First-principles data

* ScTaW₂C₄ [R3̄m]: DFT (r2SCAN) density 12.20 g/cc, decomposition energy ΔEd (compound minus competing phases) 143 meV/atom, crystal binding energy relative to isolated atoms 7.66 eV per atom, DOS at EF 0.26 per eV per atom
* Pt₃Cu₅ [P6₃/mmc]: DFT (r2SCAN) net spin moment 0.00 μB per atom
* LiBeNbO3 [P3m1]: DFT (r2SCAN) density 4.96 g/cc, decomposition energy ΔEd (compound minus competing phases) 74 meV/atom, crystal binding energy relative to isolated atoms 6.05 eV per atom
* Mg₂CdBeS₄ [Pmn2₁]: hybrid DFT (HSE06) calculated Eg (direct) 3.97 eV
* Ba₁₆O₁₅(O₂) [R3̄m], NM calculation: DFT (r2SCAN) calculated Eg (direct) 2.55 eV
* TlAsO4 [Cmcm], (011) surface: r²SCAN+rVV10 surface energy γ 0.84 J/m²
* Ag₂In₂HfTiS₈ [P222₁]: r²SCAN+rVV10 density 5.11 g/cc, decomposition energy ΔEd (compound minus competing phases) 14 meV/atom, crystal binding energy relative to isolated atoms 4.42 eV per atom
* BaAu₂O₄ [I4₁/a]: hybrid DFT (HSE06) calculated band gap 3.10 eV